Compound & Method & Remark & Result \\
\hline
GaSb doped to 10^15.6 atoms/cm³ with cadmium and to 10^18.3 atoms/cm³ with selenium (grown at 400 °C, anion share 1) & VASP (PBEsol with hybrid band edges) & - & log10 hole carrier concentration (cm-3) 8.264; E$_{A}$ − E$_{V}$ 0.0118 eV; log10(compensating charge concentration [cm^-3]) 18.3; thermodynamic supersaturation 0.388 eV \\
GaSe containing 10^17.55 Cd atoms/cm³, grown at 800 °C and anion richness 1 (0 = anion-poor, 1 = anion-rich) & our DFT code (r2SCAN) & - & log10 hole carrier concentration (cm-3) 17.14; log10(compensating charge concentration [cm^-3]) 13.44; log10 of the solubility limit in cm⁻³ 17.68; thermodynamic supersaturation -0.0464 eV \\
3C-SiC, doped with 10^16.5 cm⁻³ B, grown at 2200 °C with anion share 1 & our DFT code (r2SCAN) & - & log10 hole carrier concentration (cm-3) 16.44; E$_{A}$ − E$_{V}$ 0.112 eV; thermodynamic supersaturation -1.70 eV \\
tantalum-doped WS$_{2}$ with a dopant concentration of 10^19.7 cm⁻³, annealed at 650 °C after growth at 675 °C, an anion share of 0.6 and a hydrogen partial pressure of 10^−0.5 bar & VASP (PBEsol with hybrid band edges) & hydrogen from H2 or its compound with the anion, whichever gives it the lower chemical potential & log10 hole carrier concentration (cm-3) 18.38; E$_{A}$ − E$_{V}$ 0.203 eV; thermodynamic supersaturation -0.366 eV \\